First-principles data

[DFT-PBE] rhombohedral magnesium nickel manganese oxide (MgNiMn₂O₆) [R3]: largest atomic moment = 2.37 μB, magnetisation = 0.48 T, lead of parallel spins over the best other order = -130 meV per magnetic atom